DFT results

At the PBEsol on rescaled r2SCAN geometries level, a free-standing wire, 1.35 nm across and running along [110], of CoSi (cobalt monosilicide) in No. 198 (84 atoms per unit cell, composition Co42Si42) (remark: not checked against measurements) shows an E − E_bulk per atom at 0 K of 0.542 eV per atom and an energy relative to bulk, normalised to the nominal surface area (T = 0 K) of 2.77 J m-2.